Simulation summary

Task: estimate the transition-state theory on r2SCAN+rVV10 result for the reaction Si-Si + H2 → Si-H + H-Si of one molecule with one Si-Si bond in a-Si:H with 10 at.% H (H12Si108 model) (cleaving one typical 2.36 Å bond, attacked Si 4-fold and leaving Si 4-fold coordinated by Si, angles to the bond at the leaving atom 88°, 102° and 111°) (remark: not checked against measurements; a learned potential made the glass; other bonds change too; some cells of the glass have a lower form; no tunnelling or back reaction).
Answer: log₁₀ k_eff (effective rate per bond in s⁻¹, equilibrium with 1 bar gas, 400 °C) -7.9 and log₁₀ k_eff (effective rate per bond in s⁻¹, equilibrium with 1 bar gas, 900 °C) -1.5

Task: estimate the ωB97M-V with measured sublimation enthalpies result for the reaction Ru(dmpd)2(g) + 3 CH3CH(CH3)OH(g) → Ru(s) + 3 CH3C(CH3)O(g) + 7 C2H4(g) (dmpd: 2,4-dimethylpentadienyl) (remark: this method missed its lab check).
Answer: ΔH_rxn(298 K) 3.69 eV

Q: What does PBEsol on HSE06 geometries give for the Au-H pair (Au_Si–H_i) in Si (charge +1, spin 1/2, about C1 symmetry, nucleus: H with 1 Si at 1.65 Å and 1 Au at 1.73 Å, part of the defect, 2.83 Å from the atom with the most spin)?
A: The isotropic component of the ¹H hyperfine tensor is -6.77 MHz, the ¹H anisotropic hyperfine constant b (A∥ = a + 2b) is 2.03 MHz and the ∫(ρ↑ − ρ↓) dV over the atom's Voronoi cell is 0.023 electrons.

Q: What does r2SCAN+rVV10 give for the reaction O-H* + SiH3(NSi2H6) → O-SiH3* + disilazane (first ligand exchange) on amorphous SiO2 with an areal OH density of 4.1 groups/nm² (surface supercell of 1.45 nm²) (remark: one patch of a glass that a learned potential made)?
A: The lower bound on the imaginary vibrational wavenumber of the transition state is 184 cm⁻¹.

Task: estimate the RPBE result for an Al vacancy (V_Al) in RhAl (Pm-3m) (remark: the same calculation in r2SCAN missed its lab check on diffusion in compounds).
Answer: E_m 1.94 eV and activation energy for diffusion (formation + migration), stoichiometric crystal at 300 °C 2.70 eV

Q: What does r2SCAN+rVV10 with HSE06 band edges give for interstitial Mo (Mo_i) in ordered InAs0.25P0.75 (P-43m) (chemically ordered alloy, growth conditions giving the lowest formation energy, Δμ(Mo) = -0.74 eV with respect to elemental Mo) (remark: a lower state may be missing; the defect may not keep this charge in a larger cell; an unsure finite-size correction; not checked against measurements)?
A: The defect formation energy ΔH_D,q (q = +5, E_F = E_V) is 3.41 eV.

Task: estimate the HSE06 on r2SCAN geometries result for an In atom (bonded to 6 O; 3.61 Å from the defect) at interstitial H (charge -1; as a hydroxyl; nearest metals Ga at 2.3 Å, Zn at 2.6 Å, Ga at 2.7 Å, Ga at 3.0 Å and In at 3.6 Å) in InGaZnO4 in a low-density amorphous state at 5.24 g/cm³ (remark: such values missed their lab check, which had only other elements; a learned potential made the glass; metals trap two of the electrons, and in HSE06 such forms are almost never as stable as charge +1).
Answer: C_Q(¹¹⁵In) -197 MHz

Task: estimate the r2SCAN+rVV10 result for HNMe2 adsorbed on hydroxylated monoclinic ZrO2(-111), with 4.5 bridging OH per nm² (coverage 0.75 per nm², intact) (remark: not checked against measurements).
Answer: energy of adsorption, negative when adsorption is favorable -1.37 eV